C6H6BFO2 (P21/c), -1% biaxial strain in the (010) plane by r²SCAN => mean electron mass 2.90 electron masses